crystal  case  method  remark  result
aqueous oxidation of a corner Si(OH)-Si linkage in an H-terminated 10-atom Si cluster that represents the (111) surface, by H2O2 in the presence of HF  nonconcerted oxidation, 3 additional explicit H₂O, 1 M preformed etchant complex  PBE0-D3(BJ)/SMD//B3LYP-D4  this method missed its lab check; the change with temperature is unreliable  lg(k/s⁻¹) per bond from Eyring theory at 80 °C and c(preassociated etchant) = 1 mol/L -2.9
the aqueous cleavage of the Si-O bond of Si(CH2NH2)(OH)2-OSiH3 (a cluster model of a low-k film or a silane's monolayer) by F⁻  3 further explicit waters, etchant at 1 mol/L, associative path  LC-ωPBE-D3(BJ)/SMD//B3LYP-D4  this method missed its lab check; the change with temperature is unreliable  decadic logarithm of the Eyring–Polanyi rate per bond in s⁻¹ at 80 °C with etchant at 1 mol dm⁻³ 1.2
hydrolysis of the Si–N bond in the silicon nitride cluster model Si(OH)3-NHSiH3 by water in aqueous solution  model with 4 extra explicit waters, reacting associatively in pure water  ωB97M-V/C-PCM//B3LYP-D4  this method missed its lab check; the change with temperature is unreliable; ωB97M-V's Si-N barriers are far below those from measured etch rates  log10 of the Eyring rate constant per bond (s⁻¹) in pure water at 80 °C -2.2; log10 of the Eyring rate constant per bond (s⁻¹) in pure water at 160 °C -1.4
the aqueous cleavage of the Si-Si bond of SiH2(SiH3)-SiH3 (a cluster model of silicon) by water  4 further explicit waters, in pure water, direct path with no adduct  ωB97M-V/C-PCM//B3LYP-D4  this method missed its lab check; the change with temperature is unreliable  log10 of the Eyring rate constant per bond (s⁻¹) in pure water at 80 °C -9.6; log10 of the Eyring rate constant per bond (s⁻¹) in pure water at 160 °C -7.0